{"compound": "intermetallic FeCo3Ni8", "space_group": "P-31m, trigonal", "method": "r2SCAN meta-GGA", "E_form [eV atom⁻¹]": 0.0}
{"compound": "VFe4AlSi2 (vanadium iron aluminum silicide)", "space_group": "R-3m, rhombohedral", "method": "DFT (PBEsol)", "E_form [eV atom⁻¹]": -0.6}